{"formula": "nitrogen vacancy near the interface of (1-100)-oriented GaN with Si₃N₄", "case": "6.3 Å into the GaN from interface 2, at a site bonded to 4 Ga", "xc": "DFT-HSE06", "remark": "one site in one model; this method missed its lab check", "position of the vertical +1 → 0 level above the top of the valence band of GaN [eV]": 3.70, "structural relaxation energy after vertical charging, q = +1 to q = 0 [eV]": 0.68, "position of the vertical 0 → +1 level above the top of the valence band of GaN [eV]": 2.21, "structural relaxation energy after vertical charging, q = 0 to q = +1 [eV]": 0.81, "mass-weighted distortion ΔQ (+1/0) [amu^½ Å]": 3.2}
{"formula": "nitrogen vacancy near the interface of (0001)-oriented GaN with HfO₂", "case": "3.5 Å into the GaN from interface 2, the N face, (000-1), of GaN against HfO2, at a site bonded to 4 Ga", "xc": "DFT-HSE06", "remark": "one site in one model; one charge is only metastable; this method missed its lab check; includes rebonding", "position of the vertical +1 → 0 level above the top of the valence band of GaN [eV]": 3.91, "structural relaxation energy after vertical charging, q = +1 to q = 0 [eV]": 0.64, "position of the vertical 0 → +1 level above the top of the valence band of GaN [eV]": 2.28, "structural relaxation energy after vertical charging, q = 0 to q = +1 [eV]": 0.99, "mass-weighted distortion ΔQ (+1/0) [amu^½ Å]": 9.0}
{"formula": "vacant N site close to the coherent, pseudomorphic Al₀.₅Ga₀.₅N/GaN(0001) interface", "case": "4.1 Å into the Al0.5Ga0.5N from interface 2, the N face, (000-1), of GaN against Al0.5Ga0.5N, at a site bonded to 2 Al + 2 Ga", "xc": "DFT-HSE06", "remark": "one site in one model; a metastable level; this method missed its lab check", "position of the vertical +2 → +1 level above the top of the valence band of GaN [eV]": 1.41, "structural relaxation energy after vertical charging, q = +2 to q = +1 [eV]": 1.08, "mass-weighted distortion ΔQ (+2/+1) [amu^½ Å]": 3.8}